{"formula": "(111) surface of iridium with 25% of its fcc hollows occupied by oxygen in a 2×2 superstructure", "case": "surface Ir atom (bonded to 9 Ir, and to Cl of the adsorbate; 1.2 Å below the adsorbate-free surface's top heavy atom; one of 2 alike) beside intact adsorbed TiCl4, coverage 0.98 per nm²", "xc": "r²SCAN on r²SCAN+rVV10 geometries", "Bader charge of Ir (ground state) [e]": 0.09, "Bader charge of Ir (with the core hole, counting its charge) [e]": -0.07}